DFT results

compound & symmetry & case & functional & E_form [eV per atom] \\
\hline
F₆GaMn & P2/m & - & r2SCAN+U & -2.81 \\
AlF₆LiMg & P2 & - & r2SCAN & -3.71 \\
Li₄O₄Te & Cm & - & r2SCAN & -1.67 \\
AsIrTh & Pnma & spin-paired calculation & PBE & -1.06 \\